DFT results

Q: What does r2SCAN+rVV10 give for the etch step (*Si)2SiBr2 → the surface without it + SiBr2(g) (SiBr2 leaving; once the site has reacted with 1 HBr) on Si(100)-(2×1), with one H on each dimer atom (1.18 nm² cell) (remark: the saddle covers only part of the step)?
A: The change in outward dipole moment per cell from the initial surface to the transition state is -0.05 e Å.

Q: What does r2SCAN+rVV10 give for the etch step CH3Cl(g) → CH3 (on 1 As) + Cl (on 1 Ga) (CH3Cl breaking its C-Cl bond) on (110) face of GaAs with no preadsorbed species (1.35 nm² cell)?
A: The change in outward dipole moment per cell from the initial surface to the transition state is 0.06 e Å and the μ_⊥(products adsorbed) − μ_⊥(initial surface) per cell, positive toward the vacuum is -0.11 e Å.

Task: estimate the r2SCAN+rVV10 result for the reaction O-H* + SiH2(NMe2)2 → O-SiH2(NMe2)* + HNMe2 (first ligand exchange) on hydroxylated α-phase Al2O3(0001) at 15.3 bridging OH per nm² (1.37 nm² cell).
Answer: difference in surface-normal dipole per cell, reacted surface without any gaseous product minus the step's starting surface (positive towards the vacuum) -0.02 e Å

Q: What does r2SCAN+rVV10 give for the reaction O-SiMe2Cl* + NH3 → O-SiMe2(NH2)* + HCl (co-reactant's ligand exchange; following O-H* + SiMe2Cl2 → O-SiMe2Cl* + HCl; the grafted Si is bonded to one O of the surface) on hydroxylated α-cristobalite SiO2(101) (single silanols, 4.9 OH/nm²) (1.63 nm² cell)?
A: The difference in surface-normal dipole per cell, reacted surface without any gaseous product minus the step's starting surface (positive towards the vacuum) is 0.11 e Å.

Task: estimate the r2SCAN+rVV10 result for the etch step (*Ge)SiHCl2 + H2O(g) → *GeH + SiHCl2(OH)(g) (H2O breaking the last Si-Ge back bond) on Ge(111):H (1 H per top Ge) (1.25 nm² cell).
Answer: change in outward dipole moment per cell from the initial surface to the transition state 0.29 e Å, Hirshfeld partial charge on the reacting germanium in the transition state -0.08 e, Hirshfeld partial charge on the reacting silicon in the transition state 0.37 e, Hirshfeld partial charge on the reacting oxygen in the transition state -0.13 e, Hirshfeld partial charge on the reacting hydrogen in the transition state 0.10 e and shift in the out-of-plane dipole per cell relative to the pre-step surface (positive toward vacuum, after reaction and loss of any volatile product) 0.15 e Å

Task: estimate the r2SCAN+rVV10 result for the etch step (*Ge)(*Si)(*SiH)GeH + H2O(g) → (*Ge)(*SiH)GeH(OH) + *SiH (H2O breaking the Ge-Si back bond) on Si0.5Ge0.5(100)-(2×1):H (one H per dimer atom) (at the Ge that starts bonded to H at 1.54, Si at 2.40, Si at 2.46 and Ge at 2.44 Å, whose 2.40 Å bond breaks, 1.22 nm² cell) (remark: one random arrangement of the alloy).
Answer: change in outward dipole moment per cell from the initial surface to the transition state 0.18 e Å, Hirshfeld partial charge on the reacting silicon in the transition state -0.08 e, Hirshfeld partial charge on the reacting germanium in the transition state 0.20 e, Hirshfeld partial charge on the reacting oxygen in the transition state -0.18 e, Hirshfeld partial charge on the reacting hydrogen in the transition state 0.05 e and μ_⊥(products adsorbed) − μ_⊥(initial surface) per cell, positive toward the vacuum 0.10 e Å